formula	space group	theory	remark	result	observed
YMoN2	P-1	DFT (r2SCAN)	-	lightest principal electron mass 0.70 m₀; m*_e along the heaviest axis 1.37 m₀; energy separation to the next conduction band at the CBM 0.44 eV; smallest splitting between the lowest and next conduction bands near the conduction band minimum 0.33 eV; energy of the lowest opposite-spin conduction state above the conduction band minimum 0.00 eV; minimum eigenvalue of the hole effective-mass tensor 0.53 m₀	-
monoclinic RbSb5S8	Cm, No. 8	an optimally tuned hybrid (PBE-based, with a spin-orbit correction)	-	theoretical E_g,dir − E_g,fund (OT hybrid functional) 0.04 eV	-
tetragonal BeCdSn2P4	I-4, No. 82	DFT (r2SCAN)	-	mass density 4.45 g/cc; energy relative to competing phases 27 meV atom⁻¹; cohesion energy 3.32 eV per atom	-
α-zirconium	P63/mmc, No. 194	DFT (r2SCAN)	-	mass density 6.45 g/cc; energy relative to competing phases 12 meV atom⁻¹; cohesion energy 5.68 eV per atom; electronic DOS g(E_F) 0.76 per eV per atom	density 6.49 g/cm³ (hcp, 298 K), cohesive energy 610 kJ/mol (enthalpy of atomisation)
triclinic TlTeS (010) surface	P1, No. 1	r2SCAN+rVV10	-	γ_surf 0.31 J m-2	-
rhombohedral cadmium cyanamide	R-3m, No. 166	DFT (r2SCAN)	-	mass density 4.79 g/cc; energy relative to competing phases -13 meV atom⁻¹; cohesion energy 4.59 eV per atom	-
tetragonal SrHgCl4	I41/a, No. 88	DFT (r2SCAN)	-	average volume per atom 27.7 Å3/atom	-
orthorhombic SmTmO3	Pnma, No. 62	PBE0	4f moments left out	net spin moment 0.00 μB per atom	-